DFT results

KGaGeO4 (I-4) | DFT (PBEsol) (remark: doubtful) | direction-averaged hole mass m$_{h}$ (harmonic mean) 4.121 m₀
CrAl3 (I4/mmm) | DFT-LDA | magnetic moment 0.00 μB per atom